DFT results

| Compound | Space group | System | Theory | Remark | Result |
|---|---|---|---|---|---|
| Pt13Rh3 | #38 | neutral Rh-site vacancy (next to 11 Pt and 1 Rh), periodic cell with 32 atoms | DFT (PBEsol) | - | DOS within ~0.4 eV of EF 1.514 states/eV per atom |
| Pt6CoAl2 | Fmmm | - | DFT (PBEsol) | - | DOS within ~0.4 eV of EF 0.729 states/eV per atom; spin polarisation near the Fermi level -34.15 %; maximum spin magnetic moment on a single atom 1.403 μ_B |
| Al4Nb2Y | #139 | neutral Al-on-Nb antisite, periodic cell with 28 atoms | OFR2 | doubtful: the average over energy may be far from the value at the Fermi level itself, and can even change the other way | DOS within ~0.4 eV of EF 0.583 states/eV per atom |
| Mg5Au4Ge | P4/mmm | neutral Mg vacancy (site 3 of 3), 40-atom cell | r2SCAN+SOC | - | DOS within ~0.4 eV of EF 0.269 states/eV per atom |
| CaMn4Al8 | Immm | neutral Ca-on-Al antisite (12-fold site), 26-atom cell | LAK | - | DOS within ~0.4 eV of EF 0.513 states/eV per atom; spin polarisation near the Fermi level -37.40 %; total spin magnetic moment of the cell 21.71 μ_B; maximum spin magnetic moment on a single atom 3.018 μ_B |
| Al6Cu2CoIr | #156 | Pt at the Ir position, 1/4 substitution | r2SCAN+rVV10 | - | DOS within ~0.4 eV of EF 0.244 states/eV per atom |
| β-technetium trichloride | - | neutral interstitial Cl, periodic cell with 32 atoms | rVV10 | - | DOS within ~0.4 eV of EF 0.718 states/eV per atom |
| W2Nb5 | #139 | - | DFT (r2SCAN) | - | DOS within ~0.4 eV of EF 0.959 states/eV per atom |
| mitrofanovite Pt3Te4 | - | - | DFT (LDA) | - | DOS within ~0.4 eV of EF 0.339 states/eV per atom |
| Ni5PdFe4Mn2 | #10 | Re at the Mn position, 1/4 substitution | HSE12s | - | DOS within ~0.4 eV of EF 0.301 states/eV per atom; spin polarisation near the Fermi level -21.92 %; total spin magnetic moment of the cell 48.09 μ_B; maximum spin magnetic moment on a single atom 4.091 μ_B |
| SnGa2La5 | #140 | neutral Sn-on-Ga antisite, periodic cell with 32 atoms | r2SCAN+SOC | - | DOS within ~0.4 eV of EF 0.959 states/eV per atom |
| AlZn3Y4 | #47 | neutral Al-site vacancy, periodic cell with 32 atoms | DFT (r2SCAN) | - | DOS within ~0.4 eV of EF 0.757 states/eV per atom |